First-principles data

r2SCAN+rVV10 gives SiH2(NEt2)2 adsorbed on TiN(111), with a full layer of NH in the places of the next N (coverage 0.68 per nm², intact) (remark: not checked against measurements; an idealized termination) an energy of adsorption, negative when adsorption is favorable of -0.78 eV.
HISS predicts that S on O's site in monoclinic HfO2 in P21/c (on the O site with 3 Hf neighbours at a mean 2.08 Å, net spin 0 μB at charge +4 and 1 μB at charge +3, in a metastable form at charge +3) (remark: it has rearranged away from the named sites; the same atoms are lower as another defect; a lower electronic state was found; one charge is never the lowest (negative U); such values missed their lab check) has a lattice relaxation energy in charge state +4, starting from the relaxed structure of charge state +3 of 3.17 eV, a Huang–Rhys factor in charge state +4, starting from the geometry of charge state +3 of 49, an energy of the effective phonon mode at charge +4, 1D configuration coordinate for the +4/+3 transition of 63 meV, a lattice relaxation energy in charge state +3, starting from the relaxed structure of charge state +4 of 1.96 eV, a Huang–Rhys factor in charge state +3, starting from the geometry of charge state +4 of 81 and an energy of the effective phonon mode at charge +3, 1D configuration coordinate for the +4/+3 transition of 22 meV.
rev-vdW-DF2//r2SCAN+rVV10 predicts that the reaction O-H* + Si(NCO)4 → O-Si(NCO)3* + HNCO on amorphous SiO2 surface with an OH density of 4.1 nm⁻² (1.45 nm² periodic slab model) (remark: r2SCAN+rVV10 missed its lab check on barriers; one patch of a glass that a learned potential made; the adsorbed and transition states count from slightly different forms of the surface; the slab has a lower form) has an E_a from the adsorbed state of 1.27 eV.
r2SCAN+rVV10 predicts that the reaction GaMe3 → GaMe2* + Me* (dissociative adsorption) on bare β-Si3N4(0001) (computational cell spanning 1.50 nm^2) (remark: charges from the smooth valence density) has a total Bader charge of the atoms that came from the gas (with the products adsorbed) of -0.03 e.
optB88-vdW//rev-vdW-DF2 predicts that dissociation of adsorbed AlHCl into AlH* and Cl* on Al-terminated Al3Ta(110) (remark: this method puts whole depositions too far uphill) has a surface reaction energy ΔE, each adsorbate in its own cell of 0.46 eV.
HSE06 on r2SCAN geometries gives slip by 1/3[1-100] on the (0001) plane in InN in P63mc, hexagonal (glide set, 2% biaxial compressive strain in the slip plane) (remark: not checked against measurements) an unstable SFE with out-of-plane relaxation only of 1577 mJ/m² and a generalised stacking fault energy at complete slip, with relaxation restricted to the normal direction of 80.4 mJ/m².
r²SCAN gives a Zn atom (with a share of the trapped electrons; neighbours O at 2.01, 2.02 and 2.04 Å; nearest metal In at 2.65 Å; 1.52 Å from the defect) at an O vacancy (charge 0; the missing O was bonded to 2 In, 1 Ga and 1 Zn; nearest metals Zn at 1.5 Å, In at 1.9 Å, Ga at 2.1 Å, In at 3.0 Å and Ga at 3.6 Å) in a-InGaZnO4 (cooling rate 3 K/ps) (remark: not checked against measurements; a learned potential made the glass; includes a lasting rearrangement of the glass; with the core hole its sign may differ) a Zn 1s binding energy shift without final-state effects, relative to the Zn average in the defect-free film of 0.68 eV and an initial-state contribution to the Zn 1s binding energy shift, referenced to the same atom with no defect present of 0.58 eV.
harmonic transition-state theory on optB88-vdW//rev-vdW-DF2 gives Ta(NH2)* + HBr* formation from Ta(HBr)(NH2)* on the (10-11) plane of ε-TaN with a terminating N layer (remark: the same calculation in rev-vdW-DF2 missed its lab check on barriers) a 200 °C forward rate constant, log10(k/s⁻¹) of 8.1, a 300 °C forward rate constant, log10(k/s⁻¹) of 9.0, a 400 °C forward rate constant, log10(k/s⁻¹) of 9.7 and a log₁₀(k_−1/s⁻¹), reverse step, per site with θ = 1 for each reacting adsorbate, T = 300 °C of 7.9.
RPBE//r2SCAN+rVV10 predicts that the reaction AsH2* + H* → AsH* + H2(g) (elimination from an adsorbed fragment; the group's H leaves with the other site's H) at neighbouring atoms of two dimers in one row (Si-AsH2 and Si-H) on otherwise H-covered Si(001)-2×1 (2.36 nm² cell) (remark: not checked against measurements; a spin crossing wasn't calculated; its electronic state is in doubt; the saddle may be that of another motion) has an energy barrier of 1.96 eV and an overall reaction barrier, maximum energy rise from any state to a subsequent state, including product desorption of 1.96 eV.
r2SCAN+rVV10+SOC gives Ru_W point defect in suspended monolayer 2H-WS2 (remark: such values missed their lab check) a (+2/+1) defect level above the top of the valence band of -0.46 eV, a (+2/+1) defect level below the bottom of the conduction band of 2.17 eV, a (+2/+1) charge transition level relative to the vacuum level of -6.18 eV, a (+1/0) defect level above the top of the valence band of 0.48 eV, a donor ionization energy (+1/0) of 1.23 eV and a (+1/0) charge transition level relative to the vacuum level of -5.25 eV.
HSE06 gives a Si dangling bond (backed by two Si and one Ge, a centre of the Pb family) near the interface of SiO2 on Si0.75Ge0.25(001) strained to Si (0.9 Å into the Si0.75Ge0.25 from interface 1, total charge 0, reaction: Si• + H2 → Si-H + H) (remark: one path at one site in one model; the released atom ends up bonded, not free; this method missed its lab check) a forward reaction barrier of 1.12 eV.
r2SCAN+rVV10 predicts that wurtzite AlN alloyed with Mg and Si at 16.7% and 16.7% of the cation sites, respectively ((0001) film, ε_xx = ε_yy = +1%, single SQS cell (Al32Mg8Si8N48), single ferroelectric domain) (remark: not checked against measurements) has an elastic stiffness constant C11 of 357 GPa, an elastic stiffness constant C12 of 119 GPa, an elastic stiffness constant C13 of 104 GPa, an elastic stiffness constant C33 of 321 GPa and an elastic stiffness constant C44 of 117 GPa.